Simulation summary

We ran DFT-r2SCAN on MnPd4Al3 (R-3m) and found that its nearest neighbours (Pd–Al) is 2.59 Å and its nearest neighbours (Mn–Pd) is 2.68 Å.
We ran DFT-r2SCAN on PtSrO₃ (No. 186) and found that its gap slope with pressure is -9.7 meV/GPa, its calculated gap slope with log volume is 0.62 eV, its calculated least direct gap slope with log volume is -0.75 eV and its hydrostatic bulk modulus is 64.5 GPa.
When Sn₂Ni₄Sm (No. 140) is calculated with DFT-r2SCAN, the elastic constant (C11) is 195 GPa, the elastic constant (C12) is 99.8 GPa, the elastic constant (C13) is 106 GPa, the elastic constant (C33) is 211 GPa, the elastic constant (C44) is 58.9 GPa and the elastic constant (C66) is 7.6 GPa.
When La2MnRh2 (Immm) is calculated with DFT-r2SCAN (remark: metallic, and in good metals electrons carry most of the heat), the bulk over shear modulus is 5.16, the longitudinal sound speed is 3.60 km/s, the transverse sound speed is 1.41 km/s, the mean sound speed is 1.60 km/s, the Debye temperature is 170 K and the minimum lattice thermal conductivity is 0.45 W/(m K).